Calculated properties

crystal, case, functional, remark, result
amorphous InGaZn₄O₇ capped with amorphous Al₂O₃, Zn atom (bonded to 3 O at 1.86 to 1.95 Å; 3.1 Å from the defect's centre; 1.6 Å into the amorphous InGaZn4O7 from the interface) at an O vacancy with 2 N in place of 2 O beside it (charge +3; spin moment 1 μB; 1.3 Å into the amorphous Al2O3 from the interface) in a stack, PBEsol ΔSCF on HSE06 geometries, atoms' shifts narrowly missed their lab check; one small model of the interface; includes a wider rearrangement of the stack; atoms move off their sites, contribution of initial-state effects to the zinc 2p XPS shift compared with the same atom without the defect 1.15 eV; core-hole screening contribution to the Zn 2p shift with respect to the same atom in the absence of the defect -0.25 eV
free-standing (110) slab of monoclinic (P21/c) Hf₀.₅Zr₀.₅O₂ with 8 cation layers, "alternately stacked Hf and Zr planes, NH replacing O at a coverage of 1 per 38 Å² cell on each face", r²SCAN+rVV10, not checked against measurements; sensitive to the arrangement of H, "effective coordination number in cation layer 1, counted from the surface with the higher vacuum level 5.3; effective coordination number in cation layer 2, counted from the surface with the higher vacuum level 6.5; effective coordination number in cation layer 3, counted from the surface with the higher vacuum level 6.7; effective coordination number in cation layer 4, counted from the surface with the higher vacuum level 6.7; effective coordination number in cation layer 5, counted from the surface with the higher vacuum level 6.7; effective coordination number in cation layer 6, counted from the surface with the higher vacuum level 6.7"
SiO₂/GaN system (polar GaN orientations), O atom (bonded to 2 Si at 1.63 Å with an angle of 130°; 5.0 Å from the defect's centre; 4.4 Å into the amorphous SiO2 from the interface at the Ga face (0001) of GaN) at an O vacancy (charge 0; 3.6 Å into the amorphous SiO2 from the interface at the Ga face (0001) of GaN) in a stack, HSE06 ΔSCF, atoms' shifts narrowly missed their lab check; one small model of the interface, XPS binding-energy shift of O 1s from the same atom's defect-free value -0.09 eV
acac adsorbed on Pt(111), acac: acetylacetonate, r²SCAN+rVV10//rev-vdW-DF2, the same calculation in rev-vdW-DF2 missed its lab check, "formation energy E_f with respect to gaseous CH₄, H₂O and H₂ 5.15 eV"